Calculated properties

distorted cubic TaN(100), bare, reaction Ru(dmbd)(CO)3 → C9H9O3Ru* + H* (by C-H scission, on the surface's metal atoms; Ru(dmbd)(CO)3 = tricarbonyl(2,3-dimethylbutadiene)ruthenium), at a gas pressure of 10 Pa, in a 1.54 nm² simulation cell
functional: transition-state theory on rev-vdW-DF2//r²SCAN+rVV10
remark: this method missed its lab check on sticking probabilities; a structure isn't fully relaxed; its electronic state is in doubt; other bonds change too; the ideal slab's distortion is peculiar to this cell; with estimated vibrations
log10 of the reverse rate constant in s⁻¹ (250 °C): 4.6
log10 of the reaction probability per collision (250 °C): 0.0

clean tungsten (110) surface, reaction MoCp2H2 → MoH(C5H5)2* + H* (MoCp2H2 = bis(cyclopentadienyl)dihydridomolybdenum) at a full inhibitor layer of aniline (bound by aniline → C6H6N* + ½ H2; 2.7 per nm²), less one molecule per cell,, at a gas pressure of 10 Pa, in a 1.48 nm² simulation cell
functional: transition-state theory on rev-vdW-DF2//r²SCAN+rVV10
remark: not checked against measurements; from a constrained structure, not a true saddle; other bonds change too; with estimated vibrations
log10 of the reverse rate constant in s⁻¹ (250 °C): 9.4